Crystal	Space group	Method	Result
Mn7TiP12O48	#1	r2SCAN+U	saturation magnetization 0.015 T; electron spin polarisation at ε_F -97 %
MnBe2BaCl8	#148	r2SCAN+U	saturation magnetization 0.22 T
KInPaCl6	P-31c	r2SCAN+rVV10	saturation magnetization 0.039 T
Pu2AsCl2	#164	r2SCAN+rVV10	saturation magnetization 0.94 T; electron spin polarisation at ε_F 100 %
Zn3Mn2Ti4C3	#15	r2SCAN	saturation magnetization 0.37 T; electron spin polarisation at ε_F -13 %
GdFe4Al8	I4/mmm	r2SCAN	saturation magnetization 0.001 T; electron spin polarisation at ε_F 43 %
Sn2NpLiCl8	#2	r2SCAN+rVV10	saturation magnetization 0.14 T
Sc4GaSbN	Cmcm	r2SCAN	saturation magnetization 0.068 T; electron spin polarisation at ε_F 37 %
TaTi2Sc	#123	r2SCAN	saturation magnetization 0.16 T; electron spin polarisation at ε_F 7 %
CuMg2Ta2O8	C2/c	r2SCAN+U	saturation magnetization 0.081 T
Ba7SbS5	#63	r2SCAN+rVV10	saturation magnetization 0.024 T; electron spin polarisation at ε_F 45 %
Na2LiNpO4	P2/m	r2SCAN	saturation magnetization 0.23 T